Simulation summary

DFT-r2SCAN gives P on N's site in wurtzite AlN in P63mc (net spin 1 μB at charge +1 and 0 μB at charge 0) a configuration-coordinate difference ΔQ between the q = +1 and q = 0 equilibrium geometries of 1.32 amu^½ Å and a largest single-atom relaxation between charge states +1 and 0 of 0.18 Å.